Simulation summary

HfMo₃CN₃ [Amm2, No. 38] was studied in PBEsol, where its density of states within about 0.2 eV of the Fermi level equals 0.550 states/eV per atom.
the Ti-Ta compound Ti₅Ta [P1̄, No. 2] was studied in optB88-vdW, where its density of states within about 0.2 eV of the Fermi level equals 1.572 states/eV per atom.
Within HISS, TiNb3B4 [Cm] is found to have a density of states within about 0.2 eV of the Fermi level of 0.180 states/eV per atom.
Within rev-vdW-DF2, the indium gold phosphide In₂Au₃P₅ [R3m, No. 160] is found to have a density of states within about 0.2 eV of the Fermi level of 0.530 states/eV per atom.
Within LDA, the Y-Zr-Bi compound YZrBi [I4/mmm, No. 139] is found to have a density of states within about 0.2 eV of the Fermi level of 1.002 states/eV per atom.
TiPd5Zn [P4/mmm] was studied in PBEsol, where its density of states within about 0.2 eV of the Fermi level equals 0.736 states/eV per atom, its shear modulus (Hill average) equals 64.14 GPa, its Young's modulus (Hill average) equals 170.2 GPa, its elastic constant C11 equals 239.6 GPa, its elastic constant C12 equals 116.9 GPa and its elastic constant C13 equals 144.5 GPa.
Within HSE06, the Y-Cu-Zn compound Y₃CuZn₂ [P3̄m1, No. 164] (same cell size and shape as Y₃AuZn₂) is found to have a density of states within about 0.2 eV of the Fermi level of 0.668 states/eV per atom.
Within r²SCAN, ordered NiS₀.₅Te₀.₅ [P4̄m2, No. 115] is found to have a density of states within about 0.2 eV of the Fermi level of 0.842 states/eV per atom and a mean Fermi velocity of 3.439 10⁵ m/s.
the Pd-Ag-Sn compound PdAg₂Sn₄ [R3̄m, No. 166] (same cell size and shape as PdCu₂Sn₄) was studied in BEEF-vdW, where its density of states within about 0.2 eV of the Fermi level equals 0.401 states/eV per atom.
Within r²SCAN, the Ti-Al-Rh compound Ti₂AlRh [P4/mmm, No. 123] is found to have a density of states within about 0.2 eV of the Fermi level of 1.023 states/eV per atom and a mean Fermi velocity of 3.350 10⁵ m/s.
AuPd2Al4 [Cmmm] was studied in optB88-vdW, where its density of states within about 0.2 eV of the Fermi level equals 0.293 states/eV per atom.
the Ca-Y-Pt compound CaY₂Pt₃ [P4/mmm, No. 123] (same cell size and shape as CaSc₂Pt₃) was studied in AM05, where its density of states within about 0.2 eV of the Fermi level equals 0.429 states/eV per atom.
Within HSE06, the indium lead telluride InPbTe [R3̄m, No. 166] is found to have a density of states within about 0.2 eV of the Fermi level of 0.135 states/eV per atom.
Within HSE06, CuPSe [Pmn2₁, No. 31] is found to have a density of states within about 0.2 eV of the Fermi level of 0.308 states/eV per atom.
the Pd-Cu-In compound PdCu₂In [P4/mmm, No. 123] was studied in r²SCAN, where its density of states within about 0.2 eV of the Fermi level equals 0.370 states/eV per atom, its mean Fermi velocity equals 7.718 10⁵ m/s, its Drude plasma energy (mean over directions) equals 7.145 eV, its Drude plasma energy (in the basal plane) equals 7.486 eV, its Drude plasma energy (along c) equals 6.408 eV and its resistivity times mean free path, ρλ (mean over directions) equals 8.812 10⁻¹⁶ Ω m².
Within r²SCAN, the rhodium germanide RhGe₂ [Pnnm, No. 58] is found to have a density of states within about 0.2 eV of the Fermi level of 0.341 states/eV per atom, a Drude plasma energy (mean over directions) of 5.185 eV and a resistivity times mean free path, ρλ (mean over directions) of 13.42 10⁻¹⁶ Ω m².
the hafnium titanium oxide HfTiO [P3m1, No. 156] (same cell size and shape as HfZrO) was studied in r²SCAN, where its density of states within about 0.2 eV of the Fermi level equals 0.319 states/eV per atom and its mean Fermi velocity equals 4.636 10⁵ m/s.
Within r²SCAN, MnFe2Pt3 [P4/mmm] (remark: not the ground state) is found to have a density of states within about 0.2 eV of the Fermi level of 0.692 states/eV per atom, a spin polarisation near the Fermi level of -64.98 %, an elastic constant C11 of 170.7 GPa, an elastic constant C12 of 249.7 GPa, an elastic constant C13 of 132.9 GPa and an elastic constant C33 of 344.1 GPa.
Within LDA, the V-Mo-Cr compound V₂MoCr [F4̄3m, No. 216] ((001) in-plane biaxial strain of +3%, no out-of-plane cell relaxation) is found to have a density of states within about 0.2 eV of the Fermi level of 0.898 states/eV per atom, a mean Fermi velocity of 4.823 10⁵ m/s, an energy relative to the unstrained cell of 39.20 meV/atom and a mean in-plane stress, positive in tension of 15.45 GPa.
Within HSE06, the barium zirconium tantalum oxide Ba₂ZrTaO₆ [Fm3̄m, No. 225] is found to have a density of states within about 0.2 eV of the Fermi level of 0.160 states/eV per atom.
the Sc-Zr-Ni compound ScZrNi₂ [P4/mmm, No. 123] was studied in HISS+SOC, where its density of states within about 0.2 eV of the Fermi level equals 0.606 states/eV per atom and its mean Fermi velocity equals 5.309 10⁵ m/s.
Within vdW-DF3-opt2, LaPd2GeSi [I4mm] is found to have a density of states within about 0.2 eV of the Fermi level of 0.533 states/eV per atom.
Within vdW-DF3-opt2, CoSi (cobalt monosilicide) [C2/m, No. 12] is found to have a density of states within about 0.2 eV of the Fermi level of 0.734 states/eV per atom and a mean Fermi velocity of 3.516 10⁵ m/s.
the Hf-Au-Li compound HfAuLi₂ [F4̄3m, No. 216] was studied in LDA (VWN), where its density of states within about 0.2 eV of the Fermi level equals 1.211 states/eV per atom and its mean Fermi velocity equals 1.431 10⁵ m/s.